- Ba1 Mn1 O6 Sr1 V1 in #216: TM (remark: doubtful) electronic density of states near the Fermi level (within about 0.2 eV) 0.235 states/eV per atom, spin polarization near the Fermi level -78.33 %, maximum local spin moment 2.319 μB
- As1 B2 Ga2 N3 in #44, in the Al2B2N3As lattice: r2SCAN+rVV10 (remark: doubtful) effective mass of electrons 0.90 m₀
- TiIrSi in P-62m: DFT (LDA) calculated band gap 0.00 eV
- NaHSe (sodium hydroselenide) in #129, in the NaHS lattice: HSE06+D3 (remark: doubtful: two programs disagree under rev-vdW-DF2) calculated band gap 3.43 eV
- Al1 Au1 Ti1 in #194, -1.5% isotropic strain within the (10-10) plane: MS-PBEl atomic volume 15.9 Å3/atom
- Ag2CdSnTe4 in I-42m, +1% uniaxial strain along [001]: hybrid DFT (HSE06) calculated minimum direct band gap 0.560 eV, median of the energy distribution of optical transitions 3.633 eV
- Al3 Hf2 Os1 in #194: DFT-PBEsol stiffness matrix element C33 311.4 GPa, stiffness matrix element C44 118.2 GPa, ν_VRH 0.244, polycrystalline longitudinal sound velocity 5.313 km s⁻¹, transverse elastic wave velocity in the polycrystal 3.092 km s⁻¹, θD from elastic constants 401.4 K
- β-plumbous oxide in #57, -0.8% uniaxial deformation along [001]: DFT (LDA) effective mass of electrons 0.38 m₀
- C3 Cr1 Ta3 W2 in #156, in the Ta3NbW2C3 lattice: DFT-PBEsol K0 219 GPa
- Ba3CaAg4Se2Te2F4 in I4mm, +1.6% biaxial strain in the (001) plane: r2SCAN0 calculated band gap 2.86 eV
- Mg4LaIn3 in P4/mmm: PET-OMat-S (machine-learned potential) formation energy -0.22 eV per atom
- Ba1 O6 Pb1 Ti2 in #25: DFT-PBEsol (remark: without LO-TO splitting) highest Γ-point phonon frequency 765 cm-1
- Cd5 Cu3 in #107: PET-MAD-S 1.6 (machine-learned potential) formation energy 0.05 eV per atom
- Ag1 Cu2 Hf3 S8 in #166: DFT-PBEsol stiffness matrix element C33 129.8 GPa, stiffness matrix element C44 10.81 GPa, ν_VRH 0.388, polycrystalline longitudinal sound velocity 4.347 km s⁻¹, transverse elastic wave velocity in the polycrystal 1.857 km s⁻¹, θD from elastic constants 232.5 K
- Al2 Ba2 In1 S8 V1 in #111, in the Sr2VInAl2S8 lattice: MS0 maximum local spin moment 1.864 μB
- Cs1 Na1 S2 Zn1 in #15, -1.5% uniaxial deformation along [100]: DFT-PBEsol effective mass of electrons 0.25 m₀